Simulation summary

r²SCAN, from the elastic constants predicts that BiAsO4 (I41/amd) has a longitudinal sound velocity v_l (polycrystalline average) of 5.01 km s⁻¹, a polycrystalline transverse sound velocity of 2.30 km s⁻¹ and an elastic Debye temperature of 304 K.
r²SCAN, from the elastic constants predicts that orthorhombic W₂TaB (Cmcm) has a longitudinal sound velocity v_l (polycrystalline average) of 5.74 km s⁻¹, a polycrystalline transverse sound velocity of 3.32 km s⁻¹ and an elastic Debye temperature of 459 K.
r²SCAN+U, from the elastic constants predicts that TlCuO (P21/c) has a longitudinal sound velocity v_l (polycrystalline average) of 2.08 km s⁻¹, a polycrystalline transverse sound velocity of 0.93 km s⁻¹ and an elastic Debye temperature of 112 K.
r²SCAN+U, from the elastic constants gives hexagonal NiRaO₃ (P6₃/mmc) a longitudinal sound velocity v_l (polycrystalline average) of 4.21 km s⁻¹, a polycrystalline transverse sound velocity of 2.06 km s⁻¹ and an elastic Debye temperature of 268 K.
r²SCAN+U, from the elastic constants predicts that rhombohedral Be₄CuO₄F (R3̄m) has a longitudinal sound velocity v_l (polycrystalline average) of 9.30 km s⁻¹, a polycrystalline transverse sound velocity of 5.30 km s⁻¹ and an elastic Debye temperature of 866 K.
r²SCAN, from the elastic constants predicts that orthorhombic WYB₄ (Pbam) has a longitudinal sound velocity v_l (polycrystalline average) of 7.81 km s⁻¹, a polycrystalline transverse sound velocity of 4.99 km s⁻¹ and an elastic Debye temperature of 743 K.
r²SCAN+rVV10, from the elastic constants predicts that MgBe2S3 (Cmc21) has a longitudinal sound velocity v_l (polycrystalline average) of 7.83 km s⁻¹, a polycrystalline transverse sound velocity of 4.31 km s⁻¹ and an elastic Debye temperature of 559 K.
r²SCAN, from the elastic constants gives tetragonal ZrSiO₄ (I4₁/amd) a longitudinal sound velocity v_l (polycrystalline average) of 8.92 km s⁻¹, a polycrystalline transverse sound velocity of 4.79 km s⁻¹ and an elastic Debye temperature of 708 K. When ZrSiO4 (I41/amd) is measured, the longitudinal speed of sound is 8.935 km/s (zircon, single crystal, 298 K, Hill average from single-crystal elastic constants, ultrasonic pulse), the transverse speed of sound is 4.828 km/s (zircon, single crystal, 298 K, Hill average from single-crystal elastic constants, ultrasonic pulse) and the Debye temperature is 725 K (zircon, from elastic constants set iii).